Calculated properties

We ran r2SCAN meta-GGA on CaPt5Sb [R-3] and found that its Pt–Sb nearest-neighbor distance is 2.53 Å, its Pt–Pt nearest-neighbor distance is 2.71 Å and its Ca–Pt nearest-neighbor distance is 3.10 Å.
We ran r2SCAN+rVV10 on tetragonal Y2ScSb2 [P4/mbm, No. 127] and found that its 4d orbital population per Y atom (occupied states) is 2.2, its Y 4d-band center vs. EF (occupied states) is -2.29 eV, its 3d orbital population per Sc atom (occupied states) is 1.7, its Sc 3d-band center vs. EF (occupied states) is -1.49 eV, its 5s orbital population per Sb atom (occupied states) is 1.5 and its Sb 5s-band center vs. EF (occupied states) is -9.93 eV.
We ran r2SCAN meta-GGA on monoclinic Ag2Au2Bi [C2/m, No. 12] and found that its average interband contribution to Im(ε) in the 800–2500 nm range is 49.
When monoclinic SnGe3S4 [Pm, No. 6] is calculated with r2SCAN+rVV10, the modulus of rigidity (G) is 23.3 GPa, the Young modulus is 56.0 GPa, the lateral contraction ratio ν is 0.20, the crystal density is 4.40 g/cc, the bulk modulus of elasticity is 27.4 GPa and the elastic anisotropy (universal index) is 1.5.